First-principles data

compound  case  method  remark  incorporation energy at the lowest-energy site (relative to the isolated gas species, negative if bound, median of 5 supercells) [eV]
SiO2 in the amorphous state  one Ar atom  PBE0-D3(BJ) on r²SCAN+rVV10 geometries  not checked against measurements; a learned potential made the glass  -0.22